{"compound": "BaMgS2O8", "space_group": "R-3", "method": "HSE06", "me* [mₑ]": 0.49}
{"compound": "RbKZn2P2", "space_group": "P-3m1", "method": "LDA", "me* [mₑ]": 0.12}
{"compound": "ZnWN2", "space_group": "P6_3/mmc", "method": "r2SCAN", "me* [mₑ]": 0.46}
{"compound": "In2Ga4Te5Se", "space_group": "Cm", "system": "sheet, 2 layers", "method": "rVV10", "me* [mₑ]": 0.20}